Simulation summary

[BEEF-vdW] beta-oxygen: atomic volume = 19 A^3/atom
[HSE12] Ba2PdNiSb2 (P-6m2) (remark: doubtful): atomic volume = 30 A^3/atom
[PET-OMat-S (machine-learned potential)] Ru2AgCu5 (P3m1), uniaxial strain ∥ [0001]: +3%: atomic volume = 13 A^3/atom
[PBEsol] CrTa4NbC6 (P2/m): atomic volume = 11 A^3/atom
[PET-OMat-S (machine-learned potential)] Hf4Co2NiIr (Pmm2): atomic volume = 17 A^3/atom
[PBEsol] Bi2TeO6 (Cmce), pressurized to 9 GPa: atomic volume = 13 A^3/atom
[PBEsol] KRuBi2O6 (R3): atomic volume = 15 A^3/atom
[r²SCAN+rVV10] Pb2AlTaO6 (R-3): atomic volume = 15 A^3/atom